Simulation summary

crystal & system & method & remark & activation energy of the vacancy hop relative to Cu's own (barrier difference less binding) [eV] \\
\hline
substitutional Pt on the Cu site in amorphous Cu$_{50}$Zr$_{50}$ & mean value over the sites sampled & RPBE on r2SCAN geometries & the same calculation in r2SCAN missed its lab check; a learned potential made the glass; some hops end in hardly any well; sites were chosen for an easy hop of the host's atom & 0.08 \\
substitutional P on the Cu site in amorphous Cu$_{50}$Ta$_{50}$ & mean value over the sites sampled & RPBE on r2SCAN geometries & the same calculation in r2SCAN missed its lab check; a learned potential made the glass; only 1 site gave a value; sites were chosen for an easy hop of the host's atom & 0.40 \\